1. ordered Hf₀.₅Zr₀.₅O₂ (P1̄, triclinic), fluorine incorporated on the oxygen sublattice (F_{O}), ordered alloy, Wyckoff position 2i with 1 Hf, 2 Zr and 1 O neighbors at an average distance of 2.20 Å: r²SCAN with HSE06 band edges + a polaron self-interaction correction (remark: such peaks were too low in GaN; this method missed its lab check on levels) vertical emission energy for radiative hole capture by the 0 state 4.18 eV